Calculated properties

Within DFT (PBEsol), 2H-MoSe2 (P63/mmc) is found to have a volume per atom of 20 Å³ per atom.